Simulation summary

* Ti4AuZn (P4/mmm), (110) surface, 8.5 Å film: PBEsol E_vac − E_F 4.23 eV
* Mg₈Ag₆Sn, (10-11) film, thickness t ≈ 13 Å (ordered-cell indices), Zn substitution at the outermost Ag sites: HSE06 computed band-gap energy 0.00 eV